First-principles data

[r2SCAN+rVV10] bare wurtzite ZnO(10-10), surface O atom (bonded to 2 Zn, and to Si of the adsorbate; 0.2 Å above the adsorbate-free surface's top heavy atom) beside the adsorbed product of the step Si2Cl6 → SiCl3* + SiCl3* (SiCl3 = trichlorosilyl), coverage 0.75 per nm² (remark: the product may have lower forms): interatomic distance between bonded O and Zn atoms = 2.03 Å, r(O_surf–Si_ads) = 1.59 Å